| Formula | Symmetry | Case | Functional | Remark | Result |
|---|---|---|---|---|---|
| Ti₃Te₄ | R3̄ | - | r²SCAN | - | B0 32 GPa |
| Cs2LaRuO6 | Fm-3m | - | WC | - | E_form -1.78 eV atom⁻¹ |
| Al₆AuCuLa₆Si₄ | P6̄2m | +3% biaxial strain parallel to (0001) | PBEsol | - | DOS near EF (about ±0.4 eV) 0.492 states/eV per atom; ΔE vs. the undeformed cell 14.34 meV/atom; avg. in-plane stress (+ = tension) 3.338 GPa |
| ordered InAl₀.₅Ga₀.₅Se₃ | R3m | +1.5% [112̄0] uniaxial strain, lateral dimensions fixed | rev-vdW-DF2 | - | direction-averaged hole mass mh (harmonic mean) 0.675 mₑ; ΔE vs. the undeformed cell 1.433 meV/atom; applied uniaxial stress (σ > 0 for tension) 1.228 GPa |
| Pt₅ScSb | P4/mmm | P = 4.5 GPa | r²SCAN | - | cell volume per atom 16.9 Å^3/atom |
| In₃Fe | P4₂/mnm | - | PBEsol | - | E_form 0.03 eV atom⁻¹ |
| Bi₂Ca₅O₂ | P4/mmm | under biaxial strain of +3.6% in the (001) plane, other dimensions fixed | r²SCAN | - | E_onset (α = 10 μm⁻¹) 1.881 eV; reflectance (589 nm) 31.16 %; index of refraction at 589 nm 3.342; extinction coefficient k at 589 nm 0.752; index of refraction at 193 nm 1.025; extinction coefficient k at 193 nm 1.703 |
| C₁₈H₁₂N₆NiS₄ | P1̄ | P = 1 GPa | SevenNet-l3i5+D3(BJ) (machine-learned potential) | without LO-TO splitting | highest optical phonon frequency at Γ 3285 1/cm |
| Li3NiO2 | P42/mnm | - | HSE06 | - | largest atomic spin magnetic moment 0.937 μ_B |
| Mo₄Al₂Nb₃ | P3̄m1 | [11̄00] axis strained uniaxially by -1.5% | r²SCAN | - | cell volume per atom 16.3 Å^3/atom |
| TlCaO₆I | P312 | - | r2SCAN-L | - | cell volume per atom 14.2 Å^3/atom |
| Nb3VN5 | Cm | - | LDA | - | calculated band gap 0.00 eV |
| NiPd₂RuSi₄ | Pm | +1% [010] uniaxial strain, lateral dimensions fixed | HSE06 | - | calculated band gap 0.00 eV |
| CoIrHfSc | F4̄3m | - | MACE-MPA-0 (machine-learned potential) | - | B0 160 GPa |
| WV3S2Se6 | P3m1 | - | r2SCAN+rVV10 | - | net magnetic moment μ 0.24 μB/atom |
| C8H6Te2 | P21/c | - | HSE06+D3 | - | mean Te-site bond distance (CN = 2) 2.061 angstrom |
| Cu₄Fe₃ | R3 | - | PBEsol | - | lattice parameter a 6.636 angstrom; c 6.169 angstrom; volumetric mass density 8.930 g/cm^3; mean NN distance 2.477 angstrom; shortest bond length from Cu to its first coordination sphere 2.497 angstrom; longest Cu bond length in the first coordination shell 2.536 angstrom |
| perovskite URbO₃ | - | - | PBEsol | - | net magnetic moment μ 0.20 μB/atom |
| C₅H₈N₄O₄ | Cc | P = 6 GPa | LDA | - | direction-averaged hole mass mh (harmonic mean) 2.232 mₑ |
| Al₄Cu₂Co | C2/m | - | EAM (force field) | doubtful: it relaxed to a cell whose proportions differ from the given one's by over 8%; without LO-TO splitting | highest optical phonon frequency at Γ 305 1/cm |
| HgLiFrS₂ | I4̄m2 | - | PBEsol | - | cell volume per atom 25.5 Å^3/atom |
| CsMnC3N3 | Fm-3m | -2.25% uniaxial strain along [111] | PBEsol | - | DOS near EF (about ±0.4 eV) 0.232 states/eV per atom; degree of spin polarisation around EF -90.27 %; largest atomic spin magnetic moment 1.443 μ_B; ΔE vs. the undeformed cell 0.612 meV/atom; applied uniaxial stress (σ > 0 for tension) -0.564 GPa |
| PbZrO₃ (lead zirconate) | R3̄c | - | r²SCAN | - | E_form -2.75 eV atom⁻¹ |
| ordered In₁.₅Ga₂.₅C₃ | Pm | - | PET-MAD-S 1.6 (machine-learned potential) | - | E_form 0.67 eV atom⁻¹ |
| Sn₃Zr₂Se₁₀ | C2/m | [010] axis strained uniaxially by -1.6% | rev-vdW-DF2 | - | cell volume per atom 25.9 Å^3/atom |
| Pt₆Co₅ | Immm | - | PBEsol | - | B0 217 GPa |
| rhombohedral CdUO₄ | - | +3% biaxial strain parallel to (0001) | MACE-MPA-0+D3(BJ) (machine-learned potential) | - | ΔE vs. the undeformed cell 13.11 meV/atom; avg. in-plane stress (+ = tension) 5.293 GPa |
| InCo₂Sr₂ | Immm | spin-paired calculation | r²SCAN | - | DOS near EF (about ±0.4 eV) 1.118 states/eV per atom; energy relative to the ferromagnetically initialized state 408.6 meV per Co atom |
| Pb₂NiCoZr₂ | P4̄m2 | - | PBEsol | - | E_form -0.32 eV atom⁻¹ |
| ordered Cs₀.₅K₀.₅GeH₃ | Pm | at the lattice parameters of RbKGe₂H₆ | PET-OMat-S (machine-learned potential) | - | Hill shear modulus 4.68 GPa; Young's modulus E in the Hill approximation 12.64 GPa; Hill-averaged Poisson ratio 0.351; longitudinal wave velocity of the polycrystalline aggregate 2.667 km s⁻¹; transverse sound velocity vt of the polycrystalline aggregate 1.277 km s⁻¹; elastic-constant Debye temperature TD 161.0 K |
| Cs2NaVClF5 | I4mm | - | HSE06 | - | calculated band gap 3.65 eV |
| Bi₄Pt₄Zr₂Hf | I4̄2m | - | r²SCAN | - | E_form -0.77 eV atom⁻¹ |